HfZrCTe in P63mc, neutral Te vacancy, 32-atom cell, from the pure elements by r²SCAN+SOC -> formation enthalpy 2.84 eV
Cu2ZnSiSe4 in Pmn21, Sb substituting for Cu, 1 in 8 by HSE06 -> calculated max. energy gap near EF 1.015 eV, calculated electronic gap between occupied and empty levels 1.015 eV [observed: undoped Cu2ZnSiSe4 (orthorhombic, wurtzite-derived, Pmn21): band gap 2.2 eV]
ZrSn3S6Se2 in P3m1, As substituting for S (site 4 of 6), 1 in 18 by HSE06+D3(BJ) -> substitution energy 2.35 eV
Ge₂SiSn in P1, arsenic-for-germanium substitution (site 8 of 8), 1 in 16 by r2SCAN -> a 4.139 Å, b-axis length 7.203 Å, unit-cell edge length c 13.59 Å, ⟨dNN⟩ (dopant site, 4-fold coordination) 2.618 Å, relative change in mean atomic volume 0.877 %
Ge2Si5C in I-4 by HSE06 -> cell volume per atom 17.5 Å³/atom
HfNiP₂ in P4/nmm, neutral interstitial phosphorus, 32-atom cell, from the pure elements by r2SCAN -> formation enthalpy 4.43 eV
Ga₂Pt₂Rh in P3̄m1, neutral antisite rhodium on the gallium sublattice, 45-atom cell, from the pure elements by PET-OMat-S (machine-learned potential) -> formation enthalpy 2.84 eV
Al₅Ni₂ in C2/c, (0 0 1) slab, 6.6 Å film by r2SCAN -> WF 4.45 eV
Al₃Ru₅Ti₂ in P2/m, (1 1 0) slab, 5.5 Å film by PET-OMat-S (machine-learned potential) -> E_surf 2.56 J/m2
BaBi2O6 in Fddd, W substituting for Bi, 1 in 8 by HSE06 -> calculated max. energy gap near EF 2.092 eV, calculated electronic gap between occupied and empty levels 0.000 eV [observed: undoped BaBi2O6 (P-31m): optical gap 1.93 eV (diffuse reflectance)]
Al₅As₂Sb₃ in Cm, (0 1 0) slab, 8.4 Å film by HSE06 -> calculated E_gap 1.44 eV
MAX-phase AlNTi₂, lead-for-titanium substitution, 1 in 16 by r2SCAN -> a 2.988 Å, unit-cell edge length c 13.99 Å, ⟨dNN⟩ (dopant site, 3-fold coordination) 2.691 Å, relative change in mean atomic volume 3.427 %